Calculated properties

compound, system, method, remark, result
interstitial O near the interface of amorphous SiO2 on amorphous InGaZnO4, "3.7 Å into the amorphous InGaZnO4 from interface 1, bonded to 1 O at charge +2, bonded to 2 Ga + 1 In at charge -2", HISS, one site in one model; a metastable level in HSE06; includes a wider rearrangement of the stack; not converged with the cell's size; its depth differs with its charge; the same calculation in HSE06 missed its lab check, (+2/+1) charge transition level above the VBM of amorphous InGaZnO4 2.49 eV; (-1/-2) charge transition level above the VBM of amorphous InGaZnO4 2.13 eV
N_O-F complex near the a-Al2O3/a-InGaZnO4 interface, "within non-crystalline InGaZnO4, 6.5 Å from interface no. 1", HSE06, one site in one model; the glass itself may hold the carrier; includes a wider rearrangement of the stack; its depth differs with its charge; this method missed its lab check, (+2/-2) charge transition level above the VBM of amorphous InGaZnO4 2.41 eV; (+1/-2) charge transition level above the VBM of amorphous InGaZnO4 2.41 eV